DFT results

Calculations on La on Ca's site next to interstitial F in CaF2 in Fm-3m with r2SCAN yield an E_bind ((La_Ca-F_i)⁺ formed from La_Ca⁺ + F_i⁰, energy cost of separating the pair) of 0.15 eV and an E_bind ((La_Ca-F_i)⁰ formed from La_Ca⁺ + F_i⁻, energy cost of separating the pair) of 0.89 eV.

With HSE06, we obtain for a substitutional B impurity paired with a substitutional Ga impurity in germanium an E_bind (EF at the VBM, energy cost of separating the pair) of -0.30 eV, an E_bind (EF at midgap, energy cost of separating the pair) of -0.30 eV, an E_bind (EF at the CBM, energy cost of separating the pair) of -0.30 eV and an E_bind (neutral pair from neutral constituents, energy cost of separating the pair) of -0.30 eV.

Calculations on a B-on-Si substitution paired with a Sc-on-Si substitution in 4H-silicon carbide in P63mc, No. 186 with HSE06 yield an E_bind (EF at the VBM, energy cost of separating the pair) of 1.14 eV, an E_bind (EF at midgap, energy cost of separating the pair) of -0.38 eV, an E_bind (EF at the CBM, energy cost of separating the pair) of -0.38 eV and an E_bind (neutral pair from neutral constituents, energy cost of separating the pair) of 1.14 eV.

Calculations on interstitial O paired with interstitial O in bixbyite yttrium oxide with HSE06 (remark: O_i–O_i(-4) is lower with its parts further apart) yield an E_bind (EF at the CBM, energy cost of separating the pair) of -1.29 eV.

With r2SCAN, we obtain for a N-on-O substitution paired with an Y-on-Sn substitution in romarchite (tin monoxide) (remark: N_O–Y_Sn(0) has rearranged away from the named sites) an E_bind ((N_O-Y_Sn)⁰ formed from N_O⁻ + Y_Sn⁺, energy cost of separating the pair) of 0.15 eV.

Calculations on a tellurium–zinc divacancy in zinc telluride with HSE06 (remark: v_Te can rearrange into a lower defect) yield an E_bind (EF at the VBM, energy cost of separating the pair) of 1.04 eV, an E_bind (EF at midgap, energy cost of separating the pair) of 1.68 eV, an E_bind (EF at the CBM, energy cost of separating the pair) of 0.74 eV and an E_bind (neutral pair from neutral constituents, energy cost of separating the pair) of 3.17 eV.

Calculations on a substitutional C impurity paired with Na in an interstitial position in silicon with HSE06 yield an E_bind ((C_Si-Na_i)⁺ formed from C_Si⁰ + Na_i⁺, energy cost of separating the pair) of -0.41 eV.

Calculations on Ge on La's site next to N on O's site in hexagonal La2O3 in P-3m1 with HSE06 (remark: Ge_La–N_O(+8) may not be converged; the host may rearrange around N_O(+7); N_O(+7) may not be converged) yield an E_bind ((Ge_La-N_O)⁸⁺ formed from Ge_La⁺ + N_O⁷⁺, energy cost of separating the pair) of 0.44 eV.

Calculations on a S-on-O substitution paired with H in an interstitial position in quartz (silica) in P3221, No. 154 with PBE0 (remark: the host may rearrange around S_O–H_i(+2)) yield an E_bind ((S_O-H_i)²⁺ formed from S_O⁺ + H_i⁺, energy cost of separating the pair) of -1.03 eV.

Calculations on a Be-on-Al substitution paired with a Li-on-Al substitution in aluminum nitride with HSE06 yield an E_bind (EF at the VBM, energy cost of separating the pair) of 0.26 eV, an E_bind (EF at midgap, energy cost of separating the pair) of -1.10 eV, an E_bind (EF at the CBM, energy cost of separating the pair) of -1.11 eV and an E_bind (neutral pair from neutral constituents, energy cost of separating the pair) of 0.31 eV.

Calculations on a Mg-on-In substitution paired with a vacant In site in bixbyite indium oxide in Ia-3, No. 206 with r2SCAN (remark: the host may rearrange around Mg_In–v_In(+1); the host may rearrange around v_In(+1)) yield an E_bind ((Mg_In-Va_In)⁺ formed from Mg_In⁰ + Va_In⁺, energy cost of separating the pair) of 0.95 eV.

With r2SCAN, we obtain for a Lu-on-Hf substitution paired with F in an interstitial position in monoclinic hafnium oxide in P21/c, No. 14 (remark: Lu_Hf–F_i can rearrange into a lower defect; F_i can rearrange into a lower defect) an E_bind ((Lu_Hf-F_i)²⁻ formed from Lu_Hf⁻ + F_i⁻, energy cost of separating the pair) of 0.12 eV.

Calculations on a Ge-on-Si substitution paired with H in an interstitial position in beta-silicon nitride in P63/m, No. 176 with HSE06 (remark: some electrons of Ge_Si–H_i(-3) may be the host's own) yield an E_bind (EF at the CBM, energy cost of separating the pair) of -0.86 eV.

With PBE0, we obtain for a B-on-Si substitution paired with a Si-on-Hf antisite defect in zircon-type hafnium silicate (remark: the host may rearrange around B_Si–Si_Hf(+2)) an E_bind ((B_Si-Si_Hf)²⁺ formed from B_Si⁺ + Si_Hf⁺, energy cost of separating the pair) of 1.21 eV.

Calculations on a Mg-on-Ti substitution paired with H in an interstitial position in anatase titanium dioxide in I41/amd, No. 141 with HSE06 yield an E_bind ((Mg_Ti-H_i)⁻ formed from Mg_Ti²⁻ + H_i⁺, energy cost of separating the pair) of 0.41 eV.

Calculations on a Ca-on-Ga substitution paired with a vacant Ga site in β-gallium oxide with HSE06 (remark: Ca_Ga–v_Ga(+3) can rearrange into a lower defect; the host may rearrange around Ca_Ga–v_Ga(+3); Ca_Ga–v_Ga can rearrange into a lower defect; v_Ga(+2) can rearrange into a lower defect; the host may rearrange around v_Ga(+2); v_Ga can rearrange into a lower defect) yield an E_bind (Fermi level at the host's own trapped hole's level, energy cost of separating the pair) of 1.18 eV.